Calculated properties

HfCo2Ga5 (I4/mmm) by r²SCAN -> net moment 0.1 μB/atom
PtNa2Se2 (Cmc21, No. 36) by r²SCAN+SOC -> r2SCAN gap with the coupling 1.12 eV
Y8Si3AsTe4 (R-3m) by r²SCAN+rVV10 -> mean Bader basin volume (Y) 16.5 Å³, mean Bader basin volume (Si) 35.3 Å³, mean Bader basin volume (As) 34.5 Å³, mean Bader basin volume (Te) 40.4 Å³
GaPd5Mg4 (P4/mmm, No. 123) by r²SCAN -> interband ε2 (0.5 eV) 69, interband ε2 (0.75 eV) 26, interband ε2 (1 eV) 16, interband ε2 (1.25 eV) 9.8, interband ε2 (1.5 eV) 6.7, interband ε2 (2 eV) 7.3
quaternary Heusler GaCoFeMn by r²SCAN -> electrons per atom (filled shells, Mn 3d) 5.7, band centre from the Fermi level (filled shells, Mn 3d) -2.61 eV, electrons per atom (filled shells, Fe 3d) 6.8, band centre from the Fermi level (filled shells, Fe 3d) -2.65 eV, electrons per atom (filled shells, Co 3d) 7.9, band centre from the Fermi level (filled shells, Co 3d) -2.10 eV
Sn4Ir2Y3 (C2/m, No. 12) by r²SCAN (remark: metallic, and in good metals electrons carry most of the heat) -> bulk over shear modulus 2.19, longitudinal sound speed 4.02 km/s, transverse sound speed 2.14 km/s, mean sound speed 2.39 km/s, Debye temperature 248 K, minimum lattice thermal conductivity 0.56 W/(m K)
V3Ta4 (P6/mmm, No. 191) by r²SCAN -> elastic constant (C11) 265 GPa, elastic constant (C12) 174 GPa, elastic constant (C13) 157 GPa, elastic constant (C33) 337 GPa, elastic constant (C44) 69.6 GPa
GaMnMo2N (P4/mmm, No. 123) by r²SCAN -> bulk modulus 208 GPa
L11 PtAg (R-3m) by r²SCAN -> electrons per atom (filled shells, Pt 5d) 9.1, band centre from the Fermi level (filled shells, Pt 5d) -2.83 eV, electrons per atom (filled shells, Ag 4d) 9.9, band centre from the Fermi level (filled shells, Ag 4d) -4.50 eV
CaTl2K3O6 (C2/m, No. 12) by r²SCAN -> net moment 0.1 μB/atom
RuMgNd4 (F-43m, No. 216) by r²SCAN -> mean Bader basin volume (Nd) 28.6 Å³, mean Bader basin volume (Mg) 29.6 Å³, mean Bader basin volume (Ru) 31.2 Å³
Mn3P4O14 (P1, No. 1) by r²SCAN+U shifted to the HSE06 gap -> refractive index at 589 nm (at 8° from b) 1.43, refractive index at 589 nm (at 49° from a) 1.70, refractive index at 589 nm (at 39° from c) 2.14